Calculated properties

Within r²SCAN+rVV10, Hf2ZrS6 in P-31m is found to have an E_f of -1.80 eV atom⁻¹.
rhombohedral Cs₂NaMn₃F₁₂ in R-3, No. 148 was studied in PBE, where its theoretical density equals 3.62 g/cc, its decomposition energy (negative if stable) equals -12 meV atom⁻¹ and its cohesive energy Ec equals 4.21 eV atom⁻¹.
Within r²SCAN+rVV10, hexagonal Ba₂PbI₆ in P-62m, No. 189 is found to have a magnetic moment per atom of 0.00 μB per atom.
orthorhombic Mn₄P₂Se in Pmmn, No. 59 was studied in r²SCAN, where its theoretical density equals 4.25 g/cc, its decomposition energy (negative if stable) equals 42 meV atom⁻¹ and its cohesive energy Ec equals 3.80 eV atom⁻¹.